DFT results

r²SCAN gives cubic AgCoCr4Se8 [F-43m] a d ln μ/d ln V of the magnetic moment μ of 0.53 and an incompressibility K of 73.9 GPa.

r²SCAN gives monoclinic YFeC2 [Cc] a d ln μ/d ln V of the magnetic moment μ of 1.75 and an incompressibility K of 161 GPa.

r2SCAN+rVV10 predicts that monoclinic Ba4AsO [Cm] has a d ln μ/d ln V of the magnetic moment μ of -0.17 and an incompressibility K of 12.5 GPa.

r²SCAN predicts that post-perovskite CaRhO3 has a d ln μ/d ln V of the magnetic moment μ of 0.06 and an incompressibility K of 172 GPa.

r²SCAN gives tetragonal YCo4Si2 [P42/mnm] a d ln μ/d ln V of the magnetic moment μ of 1.63 and an incompressibility K of 152 GPa.

r²SCAN gives cubic Lu2Ni21B6 [Fm-3m] a d ln μ/d ln V of the magnetic moment μ of 5.33 and an incompressibility K of 223 GPa.

r²SCAN predicts that monoclinic AgCu3F6 [C2/m] has a d ln μ/d ln V of the magnetic moment μ of 0.11 and an incompressibility K of 49.2 GPa.

r²SCAN predicts that tetragonal YRhSb2 [P4/nmm] has a d ln μ/d ln V of the magnetic moment μ of 2.75 and an incompressibility K of 80.4 GPa.